HgCd<sub>4</sub>S<sub>4</sub>Te (#44) by PET-OMat-S (machine-learned potential) -> lowest zone-centre optic mode frequency (negative when imaginary) 26.81 cm^-1
V2Mo3Cr4 (P-3m1), (10-10) surface, 10.9 Å film by DFT (PBEsol) -> surface formation energy 3.47 J/m^2
Al<sub>2</sub>Ga<sub>2</sub>Mg(100) slab (#139), film thickness 10.3 Å by r2SCAN meta-GGA -> surface formation energy 0.83 J/m^2
AlNiCo<sub>2</sub>(100) slab (#119), film thickness 5.4 Å by DFT-LDA -> surface formation energy 2.80 J/m^2